{"formula": "CsZr18Se4S12", "sg": "Cmmm", "xc": "DFT-r2SCAN", "D_calc [g/cm3]": 5.65, "decomposition energy (negative if stable) [meV per atom]": 27, "energy of cohesion [eV/atom]": 5.87, "N(EF) [per eV per atom]": 0.31}
{"formula": "AuPd12Sb3", "sg": "#123", "xc": "DFT-r2SCAN", "formation energy [eV/atom]": -0.33}
{"formula": "InGa14Sb3As12", "sg": "I-4", "case": "carriers: electrons", "xc": "DFT-HSE06", "smallest vertical energy difference, up to 5 eV, between the electron band and the next band near the conduction band edge in HSE06 [eV]": 0.71}
{"formula": "MoTa6PdLa8O32", "sg": "#1", "xc": "r2SCANh", "calculated min. direct gap [eV]": 2.20, "calculated E_gap with SO coupling [eV]": 2.18, "D_calc [g/cm3]": 7.44, "decomposition energy (negative if stable) [meV per atom]": 27}
{"formula": "beta-Y2Si2O7", "sg": "C2/m", "xc": "DFT-HSE06", "calculated band-gap energy [eV]": 6.62}
{"formula": "CdTb2S4 (101)", "sg": "#62", "xc": "DFT-r2SCAN", "surface energy [J m⁻²]": 0.71}
{"formula": "PdRa2HO2", "sg": "#71", "xc": "r2SCAN+rVV10", "net magnetization [μB/atom]": 0.00}
{"formula": "Y2Si(AsF6)4F6", "sg": "C2/m", "xc": "DFT-r2SCAN", "decomposition energy (negative if stable) [meV per atom]": 1}